{"compound": "rutile germanium(IV) oxide", "system": "Tc-on-Ge substitution (TcGe), charge 0, spin 3/2, about D2h symmetry, nucleus: Ge with 6 O at 1.88 to 1.90 Å, 3.45 Å from the atom with the most spin, mean of 4 alike", "method": "PBEsol on HSE06 geometries", "nuclear quadrupole coupling constant CQ of ⁷³Ge [MHz]": 14.4, "spin density integrated over the atom's Voronoi cell [electrons]": 0.005}